## reaction CN* → C* + N* on Ir(111) precovered with 7.8 CH per nm², 1.03 nm² cell
RPBE//rev-vdW-DF2 results
remark: not checked against measurements
reaction energy with each species adsorbed separately: 1.47 eV

## surface reaction AlH3_ads → AlH2_ads + H_ads on single-crystal Ru(0001)
r²SCAN+rVV10//rev-vdW-DF2 results
remark: this method puts whole depositions too far uphill
reaction energy with each species adsorbed separately: -0.01 eV

## CNH2(ads) → CNH(ads) + H(ads) on Si-terminated PtSi(011) (axes b < a < c)
r²SCAN+rVV10//rev-vdW-DF2 results
remark: not checked against measurements; the surface itself rearranges
reaction energy with each species adsorbed separately: -0.01 eV

## Co(CH3N(CH3)CH2CHN(CH3)CH3)Cl2* → CoCl2* + CH3N(CH3)CH2CHN(CH3)CH3* on the Si-terminated CoSi2(111) surface
rev-vdW-DF2 results
remark: this method puts whole depositions too far uphill; a bond is so stretched that an adsorbate may be little more than its pieces
reaction energy with each species adsorbed separately: -0.46 eV

## reaction Al(CH3CH(CH2)CH3)* + H* → Al* + CH3CH(CH3)CH3* on Al-terminated γ-TiAl(110)
optB88-vdW//rev-vdW-DF2 results
remark: this method puts whole depositions too far uphill
reaction energy with each species adsorbed separately: 0.85 eV

## surface reaction CH3C(CH)NH2_ads → CH3C(C)NH2_ads + H_ads on single-crystal Rh(111)
rev-vdW-DF2 results
remark: not checked against measurements
reaction energy with each species adsorbed separately: -0.17 eV

## surface reaction H2O(ads) + O(ads) → 2 OH(ads) on N/Ti-terminated TiN(100)
RPBE//rev-vdW-DF2 results
remark: not checked against measurements
reaction energy with each species adsorbed separately: -0.58 eV

## a-Ta2O5 slab with 4.7 surface OH per nm², reaction MoCl5 → MoCl4* + Cl* at a full inhibitor layer of (dimethylamino)trimethylsilane (bound by SiMe3(NMe2) + H* → SiC3H9* + C2H7N; 3.9 per nm²), less one molecule per cell,, 1.27 nm² cell
optB88-vdW//r²SCAN+rVV10 results
remark: not checked against measurements; a product has no bond to the surface, and might desorb; one patch of a glass that a learned potential made; the slab has a lower form
reaction energy to the adsorbed products, relative to the separated reactants: -1.23 eV